First-principles data

According to r2SCAN+rVV10, MgHg2Se3 (Imm2) has a G-modulus of 14 GPa and a modulus of elasticity of 38 GPa.
At the r2SCAN+rVV10 level, monoclinic Rb₂SiS₃ (C2/m, monoclinic) shows a mass per unit volume of 2.82 g/cm^3, an energy above the lowest-energy combination of other phases of -40 meV atom⁻¹ and a cohesive energy of 3.94 eV atom⁻¹.